1. ordered Cd$_{0.5}$Zn$_{0.5}$Se$_{0.5}$S$_{0.5}$ (space group I2$_1$2$_1$2$_1$, no. 24): PET-OMat-S (machine-learned potential) alloy formation enthalpy from the P-4m2 parent compounds CdZnS$_2$ and CdZnSe$_2$ 4.055 meV/atom